{"compound": "Hf(CpH)Cl adsorbed on Hf/N-terminated HfN(100)", "method": "rev-vdW-DF2", "Hf-Cl bond length of the adsorbed species [Å]": 2.50}